When tetragonal Co5Rh4 (I4/mmm) is calculated with HSE, the DOS within ~0.2 eV of E_F is 0.479 states/eV per atom, the spin polarization near the Fermi level is -56.54 % and the largest local spin magnetic moment μ_spin is 2.206 Bohr magnetons. We ran DD-RSH-CAM on rhombohedral PbBrI (R-3m) and found that its calculated largest E_g near the Fermi energy is 3.349 eV and its calculated E_gap (HOMO-LUMO) is 3.349 eV. When a Co atom occupying a Mn lattice site (Co(Mn)) in hexagonal Ni3Mn (P63/mmc) (substitution level 1/6) is calculated with r²SCAN, the DOS within ~0.4 eV of E_F is 0.681 states/eV per atom, the spin polarization near the Fermi level is -49.52 %, the net spin magnetisation per cell is 32.63 Bohr magnetons and the largest local spin magnetic moment μ_spin is 3.647 Bohr magnetons. We ran OFR2 on monoclinic In4Nb3Hf5 (Cm) (remark: doubtful: it includes the strain energy of another functional's geometry) and found that its E_f is -0.12 eV/atom. When the (100) surface of Ba2SrFeO6 (I4/m) (5.9 Å film) is calculated with r²SCAN, the net spin moment is 0.20 Bohr magnetons per atom. We ran HISS+SOC on the (010) surface plane of monoclinic HgAg2GeS3Se (Cm) (4.0 Å thick) and found that its ionization potential is 6.88 eV. When neutral Bi on the P site (Bi(P)) in tetragonal Ba4PBiO (I4mm) (supercell size: 35 atoms, reference: pure elements) is calculated with r²SCAN, the E_f is 0.03 eV. We ran GGA-PBEsol on a H atom occupying an O lattice site (H(O)) (site 1 of 2) in rhombohedral PbBi2CdO6 (R3) (substitution level 1/24) and found that its net spin magnetisation per cell is 1 Bohr magnetons and its largest local spin magnetic moment μ_spin is 0.182 Bohr magnetons.